Simulation summary

LaInOSe₂ [Aem2, no. 39] was studied in HSE06, where its electronic permittivity equals 6.93, its refractive index equals 2.63, its birefringence equals 0.066, its reflectance below the gap equals 0.202 and its electronic polarisability equals 18.4 Å³ per formula unit.

Within r2SCAN, CaZnOS [P6₃mc, no. 186] is found to have an electron Frohlich coupling of 1.14, an electron polaron binding of 59 meV, an electron polaron mass of 0.35 m_e, a hole Frohlich coupling of 2.04, a hole polaron binding of 106 meV and a hole polaron mass of 1.6 m_e.